Calculated properties

With r²SCAN, we obtain for GePb3Sn2 (P3m1, #156) a formation energy of 0.15 eV/atom. Calculations on BGaN2 (R3m, #160) with PET-OMat-S (machine-learned potential) yield a formation energy of -0.48 eV/atom. With r²SCAN+rVV10, we obtain for ordered In0.5Ga0.5Se (P63mc, #186) (remark: doubtful: it includes the strain energy of another functional's geometry) a formation energy of -0.63 eV/atom. With SCAN, we obtain for Co4Ni3 (I4/mmm, #139) (remark: doubtful: it includes the strain energy of another functional's geometry) a formation energy of -0.02 eV/atom. Calculations on Ta3Ru3P2 (Pm) with GGA-PBEsol yield a formation energy of -0.35 eV/atom. With GGA-PBEsol, we obtain for GaIn2Sb3 (Imm2, #44) a formation energy of -0.08 eV/atom. Calculations on BaCuSnTe4 (I-4, #82) with GGA-PBEsol (remark: doubtful: it includes the strain energy of another functional's geometry) yield a formation energy of -0.47 eV/atom. Calculations on Hg3InNa8Pb4 (P-6m2, #187) with r²SCAN (remark: doubtful: it includes the strain energy of another functional's geometry) yield a formation energy of -0.22 eV/atom.